Computed values

Si on C's site near the interface of SiO2 on 4H-SiC(11-20), 3.8 Å into the 4H-SiC from interface 1, at a site bonded to 4 Si by HISS (remark: one site in one model; one charge is only metastable; the same calculation in HSE06 missed its lab check) => Fermi level above the 4H-SiC VBM at which charge states +2 and +1 have equal formation energy -0.09 eV